First-principles data

formula & symmetry & system & functional & magnetic moment [μB per atom] \\
\hline
AmCl$_{3}$(0001) surface & P6$_{3}$/m & 4.1 Å thin film & LDA+U & 1.50 \\